First-principles data

According to rev-vdW-DF2, the Mo(CH<sub>2</sub>CHCH<sub>2</sub>)(CO)* fragmentation step giving Mo(CH<sub>2</sub>CHCH<sub>2</sub>)* + CO* on an Mo(321) slab (remark: the saddle has no imaginary mode on a rigid slab) has a r(Mo···C) of the scissile bond in the transition structure of 2.91 Å, a net atomic Bader charges summed over the adsorbate in the transition state of -1.83 e and a change in forward activation energy on including zero-point energy of -0.02 eV.